First-principles data

Ca6S2OCl6 [P-31m, #162] by HISS (remark: doubtful: it includes the strain energy of another functional's geometry) → energy of mixing from Ca2SCl2 and Ca2OCl2 in the P-3m1 structure 35.10 meV/atom